compound	system	functional	remark	avg. bond length (stretching bonds) [Å]	Cartesian force constant of the bonded pair projected onto the bond axis [eV/Å²]
OH-terminated α-cristobalite SiO2(101) with 4.9 single Si-OH groups per nm²	band of the C-H stretch of CH bonded to two C and Mg (5 modes per cell) at the reacting site after the step O-SiMe3* + MgCp2 → O-Mg(C5H5)* + Si(C5H5)Me3 (earlier: SiMe3(NMe2) binds at O-H and loses NMe2 as HNMe2), 1.6 nm² surface cell	r2SCAN+rVV10	the product may have lower forms	1.082	33.2